Simulation summary

rev-vdW-DF2 predicts that Al6InMgBa2 in #21 has a density of states within about 0.4 eV of the Fermi energy of 0.295 states/eV per atom.

PET-OMAD-S (machine-learned potential) gives Ga2Sr3As4 in #12 (remark: without LO-TO splitting) a highest optical phonon frequency at Γ of 248 1/cm.

r2SCAN gives ordered AlP0.75Sb0.25 in #38 a volume of 23 A^3/atom.

r2SCAN+SOC predicts that Li2HfZnIn2 in I4mm has a heat of formation of -0.3 eV/atom.

PBEsol predicts that NiHf3 in #123 has a heat of formation of -0.2 eV/atom.

r2SCAN predicts that YLaO2H2 in #115 (superlattice with a 2 + 2 repeat) has a theoretical density of 5.295 g cm⁻³, a mean nearest-neighbor separation of 2.355 Å, a lattice constant a of 3.858 Å, a unit cell dimension c of 11.03 Å, a mean interatomic distance between lanthanum and its 8 nearest neighbouring atoms of 2.420 Å and a mean interatomic distance between yttrium and its 8 nearest neighbouring atoms of 2.325 Å.

r2SCAN+rVV10 gives ordered In2SnSe0.5S0.5 in #82 a heat of formation of -0.3 eV/atom.

r2SCAN predicts that CrV2Ti3N6 in #12 has a density of states within about 0.4 eV of the Fermi energy of 0.459 states/eV per atom, an electron spin polarization in an energy window around EF of 12.98 %, a max. Γ phonon freq. (computed cell) of 631.0 1/cm and a maximum local spin moment of 2.365 μB.

PBEsol gives CuZnCa in #129 a heat of formation of -0.2 eV/atom.

r2SCAN+D3(BJ) gives V3Mo2 in I4/mmm a theoretical E_gap of 0.0 eV.

LAK predicts that Sn2CdPbSe4 in #47 (under +2.25% shear between [100] and [010]) has a strain energy Es of 0.801 meV/atom and a shear component of the stress tensor of 0.395 GPa.

HSE06 predicts that ordered In0.5Ga0.5P0.5Sb0.5 in #156 (under +2.25% shear between [0001] and [1-100]) has a frequency of the lowest Γ-point optical mode (negative values denote imaginary frequencies) of 49.08 1/cm.

PBEsol predicts that PbBaO3 in #148 has a static k value of 15.

r2SCAN gives ZrNa2K2S3Se in #8 a max. Γ phonon freq. (computed cell) of 380.5 1/cm.

PBEsol predicts that AlZnZr2 in #65 has a volume of 18 A^3/atom.

HSE06 gives BaMg5P4 in P-3m1 (+1.5% uniaxial strain along [1-100]) a theoretical Eg (direct) of 2.198 eV.